Calculations on trigonal NbMoN2 (#162) with PBEsol (remark: doubtful) yield an energy of mixing from MoN and NbN in the P63/mmc structure of -15.29 meV/atom.
With rVV10, we obtain for monoclinic GeSeTe (#11) (remark: without LO-TO splitting) a highest zone-center phonon frequency of 212 cm⁻¹.